According to r²SCAN, the (210) surface of Ca2Si2AsP3 (C2) has an E_surf of 0.7 J m⁻².
At the r²SCAN level, hexagonal Hf2CBi (No. 194) shows a logarithmic average phonon frequency ω_log in r2SCAN of 11.4 meV, a clean-limit London penetration depth (r2SCAN) of 43 nm, a ξ_clean (r²SCAN) of 614 nm, a superconducting gap variation over the Fermi surface (r2SCAN) of 65 % and a twice the first moment of the Eliashberg function α²F(ω) in r2SCAN of 256 meV².